When NaTl-type NaIn ((001) in-plane biaxial strain of -1.2%) is calculated with r²SCAN (remark: without LO-TO splitting), the ω$_{max}$(Γ) is 179 1/cm.